DFT results

formula & space group & system & theory & remark & result \\
\hline
trigonal tin germanide (SnGe$_5$) & P3m1, no. 156 & - & hybrid DFT (HSE06) & - & cell volume per atom 24.9 Å³ per atom \\
trigonal calcium zinc phosphide (CaZn$_2$P$_2$) & P-3m1, no. 164 & +3% biaxial strain in the (0001) plane & DFT-PBEsol & without LO-TO splitting & highest Γ-point phonon frequency 289 cm^-1 \\